Calculations on Si2H6(ads) → SiH3SiH2(ads) + H(ads) on Mo(321) at an I precoverage of 6.3 nm⁻² (slab area 1.11 × 10⁻¹⁴ cm² per cell) with optB88-vdW//rev-vdW-DF2 (remark: the same calculation in rev-vdW-DF2 missed its lab check on clean surfaces' barriers; the layer rearranges into a higher form than its reference, and a lower one may exist; an adsorbate has partly split; the saddle is mainly another motion than the bond's breaking) yield an E_TS − E(separately adsorbed products) of 1.01 eV.
With PBEsol on HSE06 geometries, we obtain for F on C's site next to Sc on Si's site in 4H-SiC (P63mc) (4H polytype, charge -1, spin 1/2, on the hexagonal site of Si and the quasi-cubic site of C, about Cs symmetry, nucleus: Si with 4 C at 1.88 to 1.90 Å, 5.18 Å from the atom with the most spin, mean of 2 alike) a net unpaired spin inside the atomic Voronoi polyhedron of 0.022 electrons.
With DD-r2SCAN, we obtain for the (Ga_Ge–Si_Ge) defect complex in tetragonal GeO2 (most stable configuration of each charge state) (remark: not checked against measurements) a charge-state transition level (0/−) referenced to the VBM of 0.96 eV, a pressure coefficient of the energy separation from the VBM up to the (0/-1) level of -6 meV/GPa and a pressure coefficient of the depth of the (0/-1) charge transition level below the conduction band edge of 58 meV/GPa.
With LAK on r2SCAN geometries, we obtain for SiGe (F-43m) with Zn on 3.12% of the Si sites (7.3×10²⁰ cm⁻³) (ordered alloy, periodic array of neutral dopants, at the undoped r2SCAN lattice, no spin-orbit coupling) (remark: the same calculation in HSE06 missed its lab check) a theoretical host band gap change from the same number of free holes alone (jellium countercharge, no dopant atoms) of 0.030 eV, a hole optical effective mass (undoped host, same hole concentration, jellium background) of 0.365 m₀ and an unscreened plasma energy of the undoped host at the same hole concentration with a jellium background of 2.35 eV.